DFT results

formula	space group	theory	remark	E_mix (ref. PbSn₃Te₄ and PbSn₃Se₄, both Cmmm) [meV atom⁻¹]
PbSe₂Sn₃Te₂	Cmmm	MACE-MPA-0 (machine-learned potential)	doubtful: the cell and its end members may not have kept one structure	34.60